We ran r2SCAN meta-GGA on Sc2CrN3 in C2/m and found that its polycrystalline transverse sound velocity is 6.016 km/s and its Debye characteristic temperature from elastic data is 900.2 K.

When Sc5FeS6 in P-31m is calculated with r2SCAN meta-GGA (remark: not the ground state), the polycrystalline transverse sound velocity is 3.963 km/s and the Debye characteristic temperature from elastic data is 504.3 K.